First-principles data

CuAg5 [Cmmm], (010) surface
functional: the study of adsorption in HSE06 (starting from r2SCAN's structures)
ΔE_H* (HSE06): 0.17 eV
CO adsorption energy (HSE06): -0.05 eV
ΔE_ads(H) − ΔE_ads(CO) (HSE06): 0.22 eV

tetragonal ScPt6Zn [P4/mmm]
functional: r2SCAN
enthalpy of formation: -0.76 eV/atom